Computed values

borosilicate glass with four B to 15 Si (modelled as Si30B8O72), one CO2 molecule; r2SCAN on r2SCAN+rVV10 geometries (remark: not checked against measurements; the glass is a bond-switching model; in some cells a lower site may be missing); energy of solution at the energetically preferred site (w.r.t. the free gas, negative means bound, median of 5 model cells): -0.19 eV
non-crystalline GeO₂, one Ar atom; PBE0-D3(BJ) on r2SCAN+rVV10 geometries (remark: not checked against measurements; a learned potential made the glass); energy of solution at the energetically preferred site (w.r.t. the free gas, negative means bound, median of 5 model cells): -0.21 eV
amorphous carbon-doped silicon oxide (SiCOH) with a methyl/Si molar ratio of unity (represented by Si₂₂C₂₂O₃₃H₆₆), one NO molecule; rev-vdW-DF2 on r2SCAN+rVV10 geometries (remark: not checked against measurements; the glass is a bond-switching model; the search can miss sites where the gas takes an electron or reacts); energy of solution at the energetically preferred site (w.r.t. the free gas, negative means bound, median of 5 model cells): -0.23 eV
non-crystalline Al₂SiO₅, one Kr atom; r2SCAN+rVV10 (remark: not checked against measurements; a learned potential made the glass; in some cells counted from a lower form of the glass); energy of solution at the energetically preferred site (w.r.t. the free gas, negative means bound, median of 5 model cells): 0.52 eV; incorporation energy with zero-point correction at the most stable site (from the free gas, negative if exothermic, median over 5 cells): 0.54 eV